First-principles data

* nonpolar orthorhombic Pbcn polymorph of HfO2 at an Ti cation fraction of 6.25%, coherent with the (111) plane of the polar phase at +2% biaxial strain, in its own most stable orientation, one SQS supercell (Hf30Ti2O64): r2SCAN+rVV10 effective CN of Ti 5.5, mean bond length at Ti sites 1.958 angstrom, effective CN of Hf 5.8, mean bond length at Hf sites 2.085 angstrom, effective CN of O 2.9, mean bond length at O sites 2.075 angstrom